Computed values

1. Mg4ZnSSe4 (space group P1): PET-MAD-S 1.6 (machine-learned potential) volume 25 Å3/atom
2. Ru6Al4SiGe (space group C2/m): DFT (PBEsol) volume 13 Å3/atom